At the HSEsol level, TiGeO4 (Cmmm) shows a calculated band gap of 2.84 eV.

At the PBE level, V6Ni7Ga16 (Fm-3m) shows a formation energy of -0.22 eV per atom.

According to MACE-MPA-0 (machine-learned potential), FeMnNi9Pt (P4mm) (-2.4% biaxial strain in the (110) plane, other dimensions held) has an energy relative to the unstrained cell of 21.76 meV/atom and a mean in-plane stress, positive in tension of -13.36 GPa.

According to LDA, GeSiO4 (P21/c) (+2.4% biaxial strain in the (010) plane, other dimensions held) has a calculated band gap of 1.76 eV.

At the PBEsol level, a sheet of CdS shows a mean distance to the nearest neighbour of 2.655 Å, a height between the outermost atoms of 3.006 Å, a lattice constant a of 3.725 Å and a mean distance from the Cd site to its 3 nearest neighbours of 2.656 Å.

At the optB88-vdW level, O5TaV (P2_1/m) (+2.4% shear strain between [100] and [010]) (remark: doubtful: the cell may not be fully relaxed) shows a calculated band gap of 1.76 eV.

According to PBE, hexagonal-diamond germanium (+1.5% biaxial strain in the (0001) plane) has a lowest optical phonon at the zone centre (negative if imaginary) of 52.52 cm⁻¹.

At the LDA level, In4SSe2Te (P3m1) shows a volume of 28.2 Å³ per atom.